crystal	space group	theory	remark	effective mass of electrons [mₑ]
In3Ga2Tl2P7	R3m	HSE03	-	0.05
Cd5SeTe4	Imm2	GGA-PBEsol	-	0.05
Na4LiInO4	C2	GAM	-	0.36
magnesium metaniobate	Amm2	vdW-DF3-opt2	doubtful	1.73
CaPb2TeO6	C2/m	r²SCAN	-	0.41
Mg4SeO3	Pm-3m	mTASK	-	0.32
MgZn2SeTeS	Cm	r²SCAN	-	0.16
SrAlGaS4	I222	GGA-PBEsol	-	0.43